First-principles data

compound; symmetry; case; theory; remark; result
WSe2; -; Se primary knock-on atom (PKA), 2H polytype, bonded to 3 W, 150-atom cell at 0 K, at r2SCAN+rVV10's lattice, kicked along [-0.11 -0.89 1 -0.55], 104° from pointing at a bonded neighbour, on a line that passes 1.2 Å from the Se atom 4.9 Å ahead, one trajectory after a recoil of 11.9 eV; r2SCAN; not checked against measurements; excess energy of the relaxed damaged cell over the undamaged cell 6.83 eV
ZnGaInO4; P2/m, #10; Zn_Ga-W_In pair, Ga and Zn ordered in rows, charge +1, spin 1/2, on the In site with 6 O at a mean 2.19 Å, about C1 symmetry, nucleus: Ga with 5 O at 1.84 to 2.12 Å, 3.63 Å from the atom with the most spin; PBEsol on HSE06 geometries; the isotropic part lacks core polarization; "A_iso(⁶⁹Ga) 33.8 MHz; Ga-69 dipolar hyperfine constant A_dip (A∥ = A_iso + 2A_dip) 1.62 MHz"